Calculated properties

Task: estimate the r2SCAN+rVV10 result for BaAu4As2 (space group C2/m).
Answer: number of 5p electrons per barium atom in filled states 6.0, EF-referenced center of mass of the occupied Ba 5p partial DOS -13.76 eV, number of 5d electrons per gold atom in filled states 9.6, EF-referenced center of mass of the occupied Au 5d partial DOS -4.49 eV, number of 4s electrons per arsenic atom in filled states 1.8 and EF-referenced center of mass of the occupied As 4s partial DOS -11.05 eV

Task: estimate the r²SCAN result for W2Rh3B5 (space group Imm2, orthorhombic).
Answer: CIE 1976 lightness 79, CIELAB a* (+ red, − green) 1, yellowness (b*) -1 and CIELAB chroma C* 2

Q: What does r²SCAN give for BaSr3Ga (space group C2/m, monoclinic)?
A: The net magnetic moment μ is 0.00 μB per atom.

Q: What does r2SCAN+rVV10 give for K2Cd3SnP4 (space group Cm, monoclinic)?
A: The mean Bader effective charge QB of K is 0.78 e, the mean Bader effective charge QB of Cd is 0.56 e, the mean Bader effective charge QB of Sn is 0.96 e and the mean Bader effective charge QB of P is -1.05 e.

Task: estimate the r2SCAN+rVV10 result for CaNi (space group R-3m).
Answer: average Bader volume of Ca 25.0 Å^3 and average Bader volume of Ni 23.7 Å^3

Task: estimate the r²SCAN result for Ni3Cu (space group Pmm2, orthorhombic).
Answer: DOS at EF 0.90 per eV per atom

Task: estimate the r²SCAN result for U2RuC2 (space group I4/mmm, tetragonal).
Answer: mean Bader effective charge QB of U 1.80 e, mean Bader effective charge QB of Ru -0.50 e and mean Bader effective charge QB of C -1.55 e

Task: estimate the r²SCAN result for Sc5Mg2Pt2In (space group P4/mbm, tetragonal).
Answer: CIE 1976 lightness 76, CIELAB a* (+ red, − green) -2, yellowness (b*) 2 and CIELAB chroma C* 3

Task: estimate the r²SCAN result for Y4Zn2In5 (space group P2/m) (remark: metallic, and in good metals electrons carry most of the heat).
Answer: bulk-to-shear modulus ratio 2.19, P-wave velocity VP 3.90 km s⁻¹, transverse sound velocity 2.08 km s⁻¹, average sound velocity 2.32 km s⁻¹, Debye temperature (ΘD) 238 K and κL,min 0.53 W/(m K)

Q: What does r2SCAN+rVV10 give for Y3Au3Bi4 (space group I-43d)?
A: The E_f is -0.77 eV per atom.

Q: What does r2SCAN+rVV10 shifted to the HSE06 gap give for Cs2P2S6 (space group Immm)?
A: The n(0) is 2.03, the electronic dielectric constant is 4.10, the refractive index at 589 nm is 2.10, the long-wavelength refractive-index anisotropy is 0.183, the 589 nm birefringence is 0.221 and the νd is 16.

Task: estimate the HSE06 result for Li2UNbO6 (space group P2_1/c, monoclinic).
Answer: magnitude of the largest U magnetic moment within atomic spheres 0.89 μ_B